Simulation summary

DFT (r2SCAN) gives the (11-2) surface of MgGeV2O8 (C2/m) a surface energy of 0.72 J/m^2.